First-principles data

Crystal, Symmetry, Functional, Result
Rb2Bi2(SeO3)3F2, Cm, r2SCAN, elastic constant C46 -0.3 GPa
Cs2Yb2AsP, P4mm, r2SCAN+rVV10, dNN(Yb–P) 2.84 Å; dNN(Yb–As) 2.92 Å; dNN(Cs–As) 3.66 Å; dNN(Cs–P) 3.70 Å
Cr2TiSe4, C2/m, r2SCAN, dNN(Cr–Se) 2.50 Å; dNN(Ti–Se) 2.60 Å
CePr2SmN4, P2/m, r2SCAN, cell volume per atom 16.8 Å³/atom
La8NiIn3, P63mc, r2SCAN, dNN(La–Ni) 2.83 Å; dNN(La–In) 3.27 Å; dNN(La–La) 3.28 Å
Ti4NbAl, Cmcm, r2SCAN, cell volume per atom 17.0 Å³/atom
Hf3FeGa3Ge2, P-62m, r2SCAN, absolute value of the nuclear quadrupole coupling constant of germanium 32.0 MHz; highest-frequency Ge NQR line 5.34 MHz
LaYNpO6, P-31c, r2SCAN, computed band gap 2.19 eV
Rh2CrIn, I4/mmm, r2SCAN, cell volume per atom 15.2 Å³/atom
LaMgPd2Si2, P-3m1, r2SCAN, ratio of absorption cross-section to particle volume for a small sphere suspended in water at wavelengths of 400 to 700 nm 25 μm²/μm³; ratio of absorption cross-section to particle volume for a small sphere suspended in water at wavelengths of 700 to 1350 nm 7.3 μm²/μm³
Fr2SiS4, C2/m, r2SCAN+rVV10 shifted to the HSE06 gap, direct absorption edge (α = 1 μm⁻¹) 4.05 eV; computed offset of the absorption onset above the band gap 0.31 eV; direct absorption edge (α = 10 μm⁻¹) 4.22 eV; direct absorption coefficient at 589 nm 0.00 per μm; maximum theoretical PV efficiency for a 0.5-micrometer-thick absorber (direct absorption only) 0.1 %
Fe3Ni3B2, P21, r2SCAN, avg. Bader charge (Fe) 0.43 e; avg. Bader charge (Ni) -0.05 e; avg. Bader charge (B) -0.56 e